Calculated properties

compound & symmetry & case & theory & remark & result \\
\hline
hydroxylated m-ZrO2(001) slab with 7.5 bridge-bonded OH per nm² of surface & - & Cl atom (in AlCl2; bonded to Al, and to Zr of the surface; accepting an H bond from O) of the adsorbed product of the step O-H* + AlCl3 → O-AlCl2* + HCl, θ = 0.93 nm⁻² & HSE06 ΔSCF on r2SCAN+rVV10 geometries & its lab check passed, but had no case like this; the product may have lower forms & Cl 2p3/2 core-level binding energy (CLBE, from the surface's pre-adsorption vacuum level, aligned to one measured peak) 203.59 eV \\
amorphous indium gallium zinc oxide with an atomic ratio of In:Ga:Zn = 2:3:1 & - & In atom (neighbours O at 2.09, 2.11, 2.16, 2.16 and 2.44 Å; nearest metal Ga at 3.24 Å; 2.3 Å from the defect) at an O vacancy with one H 3.4 Å away (charge 0; as H on metal; the missing O was bonded to 2 In and 2 Ga; the metals nearest to the vacant site are In at 2.2 Å, In at 2.3 Å, Zn at 2.4 Å, In at 2.7 Å and Ga at 3.2 Å) & r²SCAN & not checked against measurements; a learned potential made the glass; this method's Ga and In couplings were 30 to 70% too small in two measured radicals; the isotropic part lacks core polarization; this form is never the stable one in HSE06 & ¹¹⁵In hyperfine tensor average (Axx + Ayy + Azz)/3 1495 MHz; smallest-magnitude principal value of the ¹¹⁵In hyperfine tensor 1471 MHz; principal hyperfine parameter Aii of ¹¹⁵In (second largest in magnitude) 1474 MHz; largest-magnitude principal value of the ¹¹⁵In hyperfine tensor 1539 MHz \\
glassy As2Se3 & - & one triplet O2 molecule & transition-state theory on r2SCAN on r2SCAN+rVV10 geometries & not checked against measurements; a learned potential made the glass; the search can miss sites where the gas takes an electron or reacts; uncertain by an order of magnitude or more; a real film may be far more permeable; in some cells a lower path may be missing, or the top is approximate, as no saddle converged, or what the saddle joins is unconfirmed, or the barrier is only a lower bound for its path, or one of the path's saddles is unconfirmed, so the barrier may be too low & log10 of the permeation coefficient in mol/(m·s·Pa) (low-pressure limit, 25 °C, median of 5 cells) -31.0; log10 of the permeation coefficient in mol/(m·s·Pa) (low-pressure limit, 200 °C, median of 5 cells) -25.0; log10 of the permeation coefficient in mol/(m·s·Pa) (low-pressure limit, 400 °C, median of 5 cells) -21.9 \\
indium gallium oxide (amorphous, 2 In per 1 Ga) & - & O atom (bonded to 3 In; 2.44 Å from the defect) at interstitial H (charge -1; as a hydroxyl; nearest metals In at 2.6 Å, In at 2.6 Å, In at 2.8 Å, In at 2.9 Å and In at 3.3 Å) & HSE06 on r2SCAN geometries & such values missed their lab check; a learned potential made the glass; metals trap two of the electrons, and in HSE06 such forms are almost never as stable as charge +1 & ¹⁷O C_Q 4.27 MHz \\
monoclinic HfO2 & P2_1/c, monoclinic & oxygen–hafnium divacancy, O site in a shell of 3 Hf, mean radius 2.08 Å, charge states -2 and -3 with net moments of 0 μB and 1 μB respectively, the -2 state being metastable & r²SCAN & such energies were too low in their lab check & E_opt (vertical), electron photoionization to the conduction band from charge -3 1.59 eV \\
indium zinc oxide (amorphous, 1 In per 5 Zn) & - & Zn atom (bonded to 4 O; 3.56 Å from the defect) at an O vacancy holding one H (charge -1; as H on metal; the missing O was bonded to 1 In and 3 Zn; nearest metals Zn at 1.6 Å, Zn at 1.9 Å, In at 2.1 Å, Zn at 2.5 Å and Zn at 3.1 Å) & HSE06 on r2SCAN geometries & such values missed their lab check; a learned potential made the glass; it may ionize in a larger cell; metals trap two of the electrons, and in HSE06 such forms are almost never as stable as charge +1 & C_Q(⁶⁷Zn) 16.1 MHz \\
Al3Cu2 & P-3m1, trigonal & unsupported Ø 0.74 nm nanowire with [10-10] axial orientation, made, 21 atoms per unit cell, composition Al13Cu8 & RPBE on rescaled r2SCAN geometries & this method missed its lab check on elements' work functions; partly reconstructed from the ideal cut & work function 4.18 eV \\
Cu(CH3N(CH3)CH2C(CH3)O)* ⟶ Cu* + CH3N(CH3)CH2C(CH3)O* over the mixed Al/Cu termination of θ-phase CuAl2(101) & - & - & optB88-vdW//rev-vdW-DF2 & this method puts whole depositions too far uphill & ΔE of reaction with adsorbates at infinite separation -0.21 eV \\
perovskite-type SrZrO3 incorporating 1 Sc on the Zr sublattice and 1 H in the interstices per 8 formula units & - & minimum-energy configuration among those sampled, fully optimized, P1 symmetry, a ≤ b ≤ c in pseudocubic notation & GGA-PBEsol & the same calculation in r2SCAN+rVV10 missed its lab check; the cell is polar, so this may be a frozen ferroelectric's response & soft-mode frequency (E ∥ a) 215 1/cm; soft-mode frequency along the b axis 194 1/cm; soft-mode frequency (E ∥ c) 117 1/cm; soft-mode share of the a-axis lattice permittivity 0.10; proportion of the ionic dielectric response along b arising from the soft phonon 0.19; soft-mode fraction of the ionic dielectric constant along c 0.17 \\
cubic diamond (C) & - & interstitial Mo (Mo_i) diffusion, path: the lowest for long-range travel, charge 0 & GGA-PBEsol & the same calculation in r2SCAN missed its lab check & minimum eigenvalue of ΔPij = Pij(saddle) − ⟨Pij(ground state)⟩, averaged over orientations, P being the elastic dipole tensor (positive for expansion) -23.6 eV; ΔP2 (ΔP1 ≤ ΔP2 ≤ ΔP3), principal values of the saddle-point elastic dipole minus the orientation-averaged ground-state dipole, positive = expansive 6.5 eV; maximum eigenvalue of the elastic dipole difference P_saddle − ⟨Pgs⟩, with ⟨ ⟩ the average over orientations (positive = expansive) 29.3 eV \\
interstitial hydrogen close to the interface of SiO2 with the (001) face of silicon (model 3) & - & 1.3 Å into a-SiO2 from interface 1, 1 Si neighbours at q = +1, 1 Si neighbours at q = -1, EF = E_VBM(Si), vs. H2 molecules & HSE & one site in one model; its rebonding leaves an atom further out short of a bond; not checked against measurements & formation energy of the -1 charge state 2.16 eV \\
InP & - & Cl substitutional on P, growth conditions chosen to minimise the dopant's formation energy, chemical potentials of -2.02 eV (Cl) and -0.71 eV (P) referenced to the elements & r2SCAN+rVV10 with HSE06 band edges & not checked against measurements & formation energy in the -1 charge state with the Fermi level at the valence band maximum 4.05 eV; formation energy in the -2 charge state with the Fermi level at the valence band maximum 5.60 eV \\
4H-CSi & - & vanadium substitutional on Si next to a Cl substitutional on C, 4H polytype, charge 0, spin 1, on the quasi-cubic site of C and the quasi-cubic site of Si, about Cs symmetry, nucleus: Si with 4 C at 1.84 to 1.90 Å, 3.17 Å from the atom with the most spin, mean of 2 alike & HSE & the isotropic part lacks core polarization & ²⁹Si a_iso -6.36 MHz; ²⁹Si anisotropic hyperfine parameter b (with A∥ = a + 2b) -0.60 MHz \\
the reaction Hf(MeCp)* → Hf(cyclo[C(CH2)CHCHCHCH])* + H* on Si-terminated HfSi(210) (axes b < c < a) & - & - & r2SCAN+rVV10//rev-vdW-DF2 & the same calculation in rev-vdW-DF2 missed its lab check; the barrier may be too low, as DFT didn't follow the whole path & forward activation barrier from the adsorbed reactant 0.73 eV \\
amorphous indium gallium zinc oxide with an atomic ratio of In:Ga:Zn = 1:3:2 & - & O atom (neighbours Ga at 1.93 Å (which has 5 O), In at 2.11 Å (5 O), Ga at 2.15 Å (5 O); 2.47 Å from the defect) at an O vacancy with one H 4.2 Å away (charge 0; as H on metal; the missing O was bonded to 2 In and 1 Ga; the metals nearest to the vacant site are Ga at 1.9 Å, Zn at 1.9 Å, Zn at 2.3 Å, In at 3.1 Å and Ga at 3.8 Å) & HSE06 on r2SCAN geometries & a learned potential made the glass; this form is never the stable one in HSE06 & site-projected s spin magnetisation (PAW sphere) 0.003 electrons; on-site p spin magnetisation within the PAW radius 0.024 electrons \\
amorphous SiO2 with one OH group per six Si atoms (Si36O75H6 model) & - & reaction Si-OH + HBr → Si-Br + H2O of one molecule with one Si-OH bond, local environment of one typical 1.61 Å bond: 4 O around the attacked Si, 1 H and 1 Si on the leaving O, whose remaining bond makes 120° with that bond & rev-vdW-DF2 on r2SCAN+rVV10 geometries & not checked against measurements; the glass is a bond-switching model & pre-reaction complex (PRC) formation energy from the free gas molecule and the empty glass host 0.80 eV \\
gaseous disilazane & - & - & G0W0@ωB97X-D3(BJ)//ωB97X-D3(BJ) & not checked against measurements & electron binding energy of occupied level 10, numbered downward from the highest with degenerate levels taken together 26.7 eV \\
short-circuited Ru(0001)/HfO2(111)/Ru(0001) capacitor with a polar Pca2_1 film & - & 6 cation planes thick, hcp Ru strained to fit the film, abrupt single-domain model, polarization counted from cubic fluorite, with 1 O removed for each outermost cation at its top interface, polarized away from the top interface & r2SCAN+rVV10 & the same calculation in HSE06 missed its lab check & electron barrier Φe at the interface with negative bound polarization charge 1.87 eV; n-type Schottky barrier with polarisation pointing towards the interface 2.31 eV; p-type Schottky barrier with polarisation pointing away from the interface 3.09 eV; hole Schottky barrier height with polarization pointing toward the interface 2.65 eV \\
the transition state of the gas-phase silylation Co(EtCp)2 + SiH4 → Co(EtCp)(SiH3) + EtCpH & - & doublet path; EtCpH: 1-ethylcyclopentadiene & ωB97X-D3(BJ) & - & length of the forming H–C bond 1.59 Å; Mayer bond index for the forming H-C bond 0.35 \\
bixbyite In2O3 & - & native O interstitial next to a H interstitial, spin-polarized, total moment 0 μB at charge state +1 and 1 μB at charge state 0, not the lowest-energy structure but a metastable one at charge state +1 & DD-r2SCAN & a lower electronic state was found; one charge is never the lowest (negative U); one vibration describes it poorly; the host also self-traps holes; such barriers missed their lab check, and real ones can be far lower & classical h⁺ capture barrier (CCD curve crossing, q_initial = 0) 0.28 eV \\
interstitial H in amorphous Ga-Zn oxide (Ga:Zn = 1:1) & - & 162-atom sample no. 8 & HSE06 (relaxed in HSE06) + transition-state theory with r2SCAN prefactors & a learned potential made the glass; the activation energy is too high, to judge by measurements & lg(D / cm² s⁻¹) at 100 °C, Fermi level at EC, with trapping at charge -1 -15.6 \\
c-BN & - & missing N atom next to a Si substitutional on B, charge +1, spin 1/2, about Cs symmetry, nucleus: Si with 3 N at 1.76 to 1.81 Å, part of the defect, 2.27 Å from the atom with the most spin & r2SCAN on HSE06 geometries & - & Voronoi atomic spin population ρ 0.158 electrons \\
In vacancy near the Al2O3/cation-terminated In0.5Ga0.5As(001) interface & - & 3.3 Å into the In0.5Ga0.5As from interface 2, the lower cation-terminated (001) face of In0.5Ga0.5As against Al2O3, at a site bonded to 4 As & r²SCAN & one site in one model; one charge is only metastable; the defect moves or rebonds away from this site; includes a wider rearrangement of the stack; not converged with the cell's size; the same calculation in HSE06 missed its lab check & thermodynamic charge transition level ε(+3/-1) referenced to the In0.5Ga0.5As valence band maximum -0.03 eV \\
glassy CaMgSi2O6 & - & reaction Mg-O + HF → Mg-F + H-O of one molecule with one Mg-O bond, at one 1.97 Å bond picked as typical, with the attacked Mg bonded to 4 O, and the leaving O to 1 Si and 2 Mg at angles of 112° and 125° to the bond, before the molecule comes & r2SCAN+rVV10 & a learned potential made the glass & net Bader charge of the magnesium atom under attack 1.68 e; AIM charge on the departing oxygen atom -1.64 e \\
association complex formed by BCl(CH3)2 and Al(CH3)3 in the gas phase before they exchange ligands to yield B(CH3)3 and Al(CH3)2Cl & - & S = 0 & ωB97M-V//ωB97X-D3(BJ) & not checked against measurements & ΔH(298 K) relative to separated reactants -30.1 kJ/mol \\
polar orthorhombic HfO2 (space group 29) with cation-site Ba at 6.25% and compensating O vacancies on 3.12% of the O sublattice & - & (111) epitaxial film, 0% biaxial strain, alloy modeled by one Hf30Ba2O62 SQS & r²SCAN & not checked against measurements & unit-cell parameter a 5.296 Å; cell parameter b 5.028 Å; unit-cell edge c 5.119 Å \\
amorphous indium gallium zinc oxide with an atomic ratio of In:Ga:Zn = 5:1:6 & - & O atom (neighbours Zn at 1.98 Å (which has 3 O), In at 2.05 Å (3 O), In at 2.20 Å (6 O), Zn at 2.38 Å (5 O); 2.9 Å from the defect) at an O vacancy holding one H (charge -1; as H on metal; the missing O was bonded to 1 In and 2 Zn; nearest metals Zn at 1.9 Å, Zn at 2.0 Å, In at 2.4 Å, In at 2.7 Å and Zn at 2.8 Å) & HSE06 ΔSCF on r2SCAN geometries & not checked against measurements; a learned potential made the glass; metals trap two of the electrons, and in HSE06 such forms are almost never as stable as charge +1; without the cell's charged background, about 0.2 eV higher per unit of positive charge & O 1s binding energy relative to the average for oxygen in the defect-free film -0.09 eV \\
AlN & - & Ag substitutional on Al, charge -1, spin 1/2, about C3v symmetry, nucleus: Al with 4 N at 1.84 to 1.91 Å, 4.97 Å from the atom with the most spin, mean of 3 alike & HSE & the isotropic part lacks core polarization & ²⁷Al isotropic hyperfine coupling constant 1.86 MHz; b(²⁷Al) = (A∥ − A_iso)/2 0.82 MHz \\
As-vacancy defect near the interface of pseudomorphically strained Al0.25Ga0.75As on GaAs(001) & - & d = 3.5 Å from interface 1 into GaAs, NN: 4 Ga & r²SCAN & one site in one model; the defect moves or rebonds away from this site; not converged with the cell's size; the same calculation in HSE06 missed its lab check & thermodynamic charge transition level ε(-1/-3) referenced to the GaAs valence band maximum 0.62 eV \\
α-MoTe2 & - & Be substitutional on Mo & G₀W₀@r2SCAN + r2SCAN+rVV10 relaxation energies & not converged with the cell's size; a charge may not be stable; not checked against measurements & (0/-) CTL above the VBM 0.56 eV \\
bare MgO(100) & - & one impact of a neutral 15 eV Ar atom, incident along the normal, on a line that passes 1.09 Å from O at the top and 1.11 Å from Mg at the top, slab at 0 K, at the moment of the greatest force on the projectile & RPBE on r2SCAN geometries & not checked against measurements; one trajectory, not a mean & potential energy U, with U = 0 for the slab at rest and the projectile infinitely far away 8.46 eV \\
Sc,V-codoped polar orthorhombic ZrO2 (Pca2₁) with 3.12% Sc and 3.12% V on the cation sites & - & stress-free boundary conditions, one quasirandom Zr30ScVO64 simulation cell, whole-cell polarization switching that swaps polar and spacer layers & r2SCAN+rVV10 & not checked against measurements & ferroelectric switching barrier 28.5 meV per formula unit; total energy change on polarization reversal with the dopant configuration frozen -1.0 meV per formula unit; Ps along c (ΔP/2) 48.9 μC cm⁻² \\